Calculated properties

rhombohedral In₃Al₂NSb₄ (space group No. 160) / r2SCAN meta-GGA / density of states within about 0.2 eV of the Fermi level 0.129 states/eV per atom
MgTiRuIr (space group F-43m), +2% biaxial strain in the (111) plane, other dimensions held / HSE06 hybrid DFT / density of states within about 0.2 eV of the Fermi level 0.496 states/eV per atom / mean Fermi velocity 6.032 10⁵ m/s / energy relative to the unstrained cell 16.09 meV/atom / mean in-plane stress, positive in tension 8.481 GPa
L12 TaAl₃ / HSE06 hybrid DFT (remark: doubtful: the k-mesh, or the interpolation on it, may be too coarse) / density of states within about 0.2 eV of the Fermi level 0.476 states/eV per atom / mean Fermi velocity 6.176 10⁵ m/s
rhombohedral Hf₂GaZn₃ (space group No. 166) / MS2 / density of states within about 0.2 eV of the Fermi level 0.801 states/eV per atom
rhombohedral Hf₂WAl₃ (space group No. 166) / mBEEF / density of states within about 0.2 eV of the Fermi level 0.620 states/eV per atom
rhombohedral Co₃Al₂ (space group No. 166) / DFT (PBEsol) / density of states within about 0.2 eV of the Fermi level 1.087 states/eV per atom / spin polarisation near the Fermi level -67.63 % / shear modulus (Hill average) 47.56 GPa / Young's modulus (Hill average) 129.4 GPa / elastic constant C11 262.5 GPa / elastic constant C12 160.7 GPa
Ta2CSe2 (space group R-3m) / LDA+SOC / density of states within about 0.2 eV of the Fermi level 0.200 states/eV per atom
ZnNiGaAl (space group P4mm) / r2SCAN meta-GGA / density of states within about 0.2 eV of the Fermi level 0.292 states/eV per atom / mean Fermi velocity 7.628 10⁵ m/s / Drude plasma energy (mean over directions) 6.632 eV / Drude plasma energy (in the basal plane) 7.240 eV / Drude plasma energy (along c) 5.208 eV / resistivity times mean free path, ρλ (mean over directions) 10.01 10⁻¹⁶ Ω m²
hexagonal TaAs₂ (space group No. 180), at 10 GPa / DFT (PBEsol) / density of states within about 0.2 eV of the Fermi level 0.487 states/eV per atom
Heusler ScPd2Sn (space group Fm-3m), +3% uniaxial strain along [001] / HSE03 / density of states within about 0.2 eV of the Fermi level 0.387 states/eV per atom / mean Fermi velocity 6.058 10⁵ m/s
cubic Li₃Cu (space group No. 225) / DFT (PBEsol) / density of states within about 0.2 eV of the Fermi level 0.380 states/eV per atom / mean Fermi velocity 7.068 10⁵ m/s / shear modulus (Hill average) 8.25 GPa / Young's modulus (Hill average) 22.57 GPa / elastic constant C11 30.31 GPa / elastic constant C12 27.67 GPa
tetragonal Ta₂NbAu (space group No. 123) / DFT-LDA / density of states within about 0.2 eV of the Fermi level 0.894 states/eV per atom / mean Fermi velocity 3.832 10⁵ m/s
rhombohedral SrAu₂In (space group No. 166) / DFT-LDA / density of states within about 0.2 eV of the Fermi level 0.429 states/eV per atom / mean Fermi velocity 8.864 10⁵ m/s
tetragonal Nb₄N₅ (space group No. 87), +1.6% (001) biaxial strain / r2SCAN meta-GGA / density of states within about 0.2 eV of the Fermi level 0.238 states/eV per atom / energy relative to the unstrained cell 10.05 meV/atom / mean in-plane stress, positive in tension 8.421 GPa
Ca3InN (space group Pm-3m) / AM05 / density of states within about 0.2 eV of the Fermi level 0.680 states/eV per atom
tetragonal ScIrGa₅ (space group No. 123) / DFT (PBEsol) / density of states within about 0.2 eV of the Fermi level 0.311 states/eV per atom / shear modulus (Hill average) 40.95 GPa / Young's modulus (Hill average) 108.9 GPa / elastic constant C11 182.8 GPa / elastic constant C12 43.97 GPa / elastic constant C13 84.43 GPa